| Compound | System | Theory | Remark | Integral adsorption energy per O atom relative to gaseous H₂O − H₂, negative if exothermic [eV] |
|---|---|---|---|---|
| layer of atomic O on the Al-terminated γ-TiAl(110) surface | indices of the four-atom cell, 10.2 O atoms/nm² | rev-vdW-DF2 | this method missed its lab check on pure metals | -2.07 |